cuprite Cu2O was studied in GGA-PBE, where its computed bandgap equals 0.58 eV. Experiment gives it a band gap of 2.17 eV (0 K).
Within LDA+U, BaLaCo2O6 (P4/mmm) (no spin) is found to have a computed bandgap of 0.00 eV.